the fcc Ag bicrystal boundary of Σ3 asymmetric tilt type, (55-1)∥(117), tilt axis [1-10] was studied in r²SCAN (remark: a lower structure may exist), where its minimum Ag-Ag internuclear distance equals 2.78 Å.